DFT results

Crystal  Symmetry  Case  Functional  Remark  Result
the reaction SiH4* → SiH3* + H* on Si-terminated CoSi2(111) precovered with 1.8 PF3 per nm²  -  1.12 nm² cell  rev-vdW-DF2  this method missed its lab check on clean surfaces' barriers  activation energy from the adsorbed reactant 0.54 eV; activation energy of the reverse reaction from the separately adsorbed products 1.39 eV; apparent activation energy relative to the gas-phase reactant 0.29 eV
non-crystalline Si3N4 with surface concentrations [NH2] = 4.3 nm⁻² and [NH] = 4.3 nm⁻²  -  etch step (*N)3Si(NH2) + HF(g) → (*N)3SiF + NH3(g) (HF replacing NH2, with a neighbouring group of the surface as the proton's relay), initial d(Si-N) = 1.73, 1.73, 1.79, 1.79 Å at the reacting Si, 1.73 Å bond broken, cell area 1.16 nm²  transition-state theory on HSE06-D3(BJ)//r²SCAN+rVV10  r2SCAN+rVV10 missed its lab check on barriers; a higher saddle may lie on the way; its edge-sharing tetrahedra may be unusually reactive; one patch of a glass that a learned potential made; one site of one small amorphous model; the surface is metastable, as it has a lower form  log10 of the forward rate per vacant site (s⁻¹) from the gas at a reactant partial pressure of 1 Torr and 250 °C -2.9; log10 of the forward rate per vacant site (s⁻¹) from the gas at a reactant partial pressure of 1 Torr and 600 °C -1.2; log10 of the rate constant in s⁻¹ for passage from the adsorbed state through the TS at 25 °C -11.6; log10 of the rate constant in s⁻¹ for passage from the adsorbed state through the TS at 250 °C -1.6; log10 of the rate constant in s⁻¹ for passage from the adsorbed state through the TS at 600 °C 3.6
Si  Fd-3m  (111) cleavage through a layer of substitutional P on Si sites, phosphorus sheet concentration 7.8/nm², equivalent to 1 in each primitive planar cell, neutral supercell, split at an interlayer distance of 2.36 Å  r²SCAN+rVV10 on r²SCAN geometries  not checked against measurements  relaxed ΔW_sep per P atom (bulk-to-surface E_seg, negative if embrittling) -1.50 eV; change in relaxed work of separation ΔW_sep/W_sep,0 relative to the pure crystal -55.2 %; relaxed work of separation W_sep (both surfaces combined) 1.523 J/m^2
V_O with added S near the a-SiO2/a-InGaZnO4 interface  -  z = 0.3 Å into amorphous SiO2, with z = 0 at interface 1  HSE06  one site in one model; the passivant doesn't stay bonded at the defect; its depth differs with its charge  net spin moment, q = +6 0.00 Bohr magnetons; d(S–O), shortest bond of the S atom, q = +6 1.497 Å; IAO charge on the sulfur atom (q = +6) 1.71 e